Calculated properties

Compound, System, Method, Remark, "Trap energy above the monoclinic HfO₂ valence band, +2/+1 transition [eV]", "Trap energy above the monoclinic HfO₂ valence band, +1/0 transition [eV]", "Trap energy above the monoclinic HfO₂ valence band, 0/-1 transition [eV]"
O vacancy with added NH near the interface of monoclinic HfO₂(001) on amorphous SiO₂, "defect depth 0.7 Å from interface 1, host m-HfO₂", TASK, one site in one model; a metastable level in HSE06; the same calculation in HSE06 missed its lab check, 1.50, 1.48, 4.49